Computed values

r²SCAN+U gives RaNiO3 (P63/mmc, No. 194) (temperature: 300) a κph ∥ c (300 K, BTE, r2SCAN with Hubbard U) of 57.17 W/(m K). r²SCAN+U predicts that zircon lutetium vanadate (temperature: 300) has a κph ∥ c (300 K, BTE, r2SCAN with Hubbard U) of 7.53 W/(m K). In experiments on it, the thermal conductivity is 9.77 W/(m K) (zircon type, along c). r²SCAN+U predicts that CuCoO2 delafossite (temperature: 300) has a κph ∥ c (300 K, BTE, r2SCAN with Hubbard U) of 112.74 W/(m K). r²SCAN+U predicts that CuRhO2 (P63/mmc, No. 194) (temperature: 300, grain: 50) has a κph ∥ c (300 K, BTE, r2SCAN with Hubbard U) of 71.13 W/(m K) and a fraction of bulk lattice thermal conductivity retained at a grain size of 50 nm (300 K, r2SCAN+U) of 33 %.